First-principles data

Q: What does r2SCAN+U give for the (110) surface plane of LaMoO₄ (lanthanum molybdenum oxide) in C2/c (top layer La, then O, from the bulk band edges)?
A: The IP is 3.1 eV.

Task: estimate the r2SCAN result for the (100) surface plane of YCuS₂ (yttrium copper sulfide) in Pnma (top layer S, then Y, from the bulk band edges).
Answer: IP 5.6 eV

Q: What does r2SCAN give for the (100) CsBeAsO₄ surface in Pna2₁ (top layer half a layer of Cs₂O₂, then BeAs, 2 O, O, O, 2 O, BeAs and Cs₂O₂, from the bulk band edges)?
A: The IP is 5.8 eV.

Task: estimate the HSE06 result for the (10-1) Lu₆Ge₄O₁₇ surface in P2/c (top layer O, then Ge and Lu, from the bulk band edges).
Answer: IP 7.9 eV

Q: What does r2SCAN+rVV10 give for the (001) Ag₂In₂Te₃S surface in C2 (top layer half a layer of Te, then Ag, from the bulk band edges)?
A: The IP is 5.5 eV.

Task: estimate the r2SCAN result for the (001) surface of Hf2Pt2InSb in I-42d (ending in Hf2InSb over 2 Pt, from the bulk band edges).
Answer: IP 4.4 eV

Q: What does HSE06 give for the (010) In₄As₃P surface in Pmm2 (top layer InAs, then InAs and InAs, from the bulk band edges)?
A: The IP is 5.2 eV.

Q: What does HSE06 give for the (010) surface plane of BaSr₃Zr₄O₁₂ (barium strontium zirconium oxide) in Pm (top layer BaSrO₂, then O, from the bulk band edges)?
A: The IP is 4.8 eV.